Calculated properties

compound & system & method & remark & result \\
\hline
(111) surface of silicon with one H atop every top-layer Si atom & etch step I(g) → I (on the site's own Ge), with the surface's Ge-I parted (the first reaction of I• near the Ge-Si back bond of (*Si)GeI3), lateral cell area of 1.15 nm² & transition-state theory on RPBE//r²SCAN+rVV10 & r2SCAN+rVV10 missed its lab check on barriers; a barrierless path may exist; another bond may react more easily; semilocal DFT tends to lower or remove radicals' barriers; without the halogen atom's spin-orbit coupling & log10 of the rate of crossing the barrier in s⁻¹ (from the gas at 1 Torr, per free site, 25 °C) -6.0; log10 of the rate of crossing the barrier in s⁻¹ (from the gas at 1 Torr, per free site, 250 °C) -1.7; log10 of the rate of crossing the barrier in s⁻¹ (from the gas at 1 Torr, per free site, 600 °C) 0.6 \\
hydroxylated α-cristobalite SiO$_{2}$(101) surface with a single-silanol density of 4.9 OH/nm² & etch step (*CH2)2(*O)SiF + HCl(g) → (*CH2)(*O)SiClF + *CH3 (HCl breaking the Si-C back bond; CH2 in place of two of the site's O neighbours), lateral cell area of 1.63 nm² & transition-state theory on ωB97M-V//r²SCAN+rVV10 with a CCSD(T) cluster correction & r2SCAN+rVV10 missed its lab check on barriers & log10 of the rate of crossing the barrier in s⁻¹ (from the gas at 1 Torr, per free site, 25 °C) -29.4; log10 of the rate of crossing the barrier in s⁻¹ (from the gas at 1 Torr, per free site, 250 °C) -15.9; log10 of the rate of crossing the barrier in s⁻¹ (from the gas at 1 Torr, per free site, 600 °C) -8.6; log10 of the rate constant of crossing the barrier in s⁻¹ (from the adsorbed state, 25 °C) -26.7; log10 of the rate constant of crossing the barrier in s⁻¹ (from the adsorbed state, 250 °C) -10.1; log10 of the rate constant of crossing the barrier in s⁻¹ (from the adsorbed state, 600 °C) -1.4 \\